First-principles data

## isolated system of one neutral zirconium atom and one neutral silver atom, lowest state found, E(AB) − E(A) − E(B)
scalar-relativistic PBE0 results
remark: not checked against measurements
interaction energy (0.7 Å apart): 928.3 eV
interaction energy (0.8 Å apart): 550.1 eV
interaction energy (0.9 Å apart): 328.4 eV
interaction energy (1 Å apart): 201.4 eV
interaction energy (1.1 Å apart): 126.7 eV
interaction energy (1.2 Å apart): 81.22 eV

## an isolated pair of neutral Cl and Cu atoms, lowest electronic state found, relative to the separate atoms
scalar-relativistic ωB97M-V results
remark: not checked against measurements
interaction energy (1.1 Å apart): 37.37 eV
interaction energy (1.2 Å apart): 22.58 eV
interaction energy (1.3 Å apart): 12.78 eV
interaction energy (1.4 Å apart): 6.297 eV
interaction energy (1.5 Å apart): 2.086 eV
interaction energy (1.6 Å apart): -0.587 eV

## isolated system of one neutral beryllium atom and one neutral manganese atom, lowest state found, E(AB) − E(A) − E(B)
scalar-relativistic PBE0 results
remark: not checked against measurements
interaction energy (0.35 Å apart): 616.8 eV
interaction energy (0.4 Å apart): 438.2 eV
interaction energy (0.45 Å apart): 322.1 eV
interaction energy (0.5 Å apart): 242.6 eV
interaction energy (0.6 Å apart): 141.1 eV
interaction energy (0.7 Å apart): 81.93 eV

## isolated system of one neutral argon atom and one neutral arsenic atom, lowest state found, E(AB) − E(A) − E(B)
scalar-relativistic r2SCAN results
remark: not checked against measurements
interaction energy (1.1 Å apart): 73.02 eV
interaction energy (1.2 Å apart): 48.70 eV
interaction energy (1.3 Å apart): 32.48 eV
interaction energy (1.4 Å apart): 21.79 eV
interaction energy (1.5 Å apart): 14.78 eV
interaction energy (1.6 Å apart): 10.18 eV